formula; method; migration energy [eV]
atom of arsenic migrating across linkage 5 (Si²⁺-O-Si⁴⁺, bond angle of 130 degrees) at the +0.4%-strained model A interface between Si(111) and SiO2; r²SCAN (CP2K, relaxed, arrangements: 3, test path: True); 0.9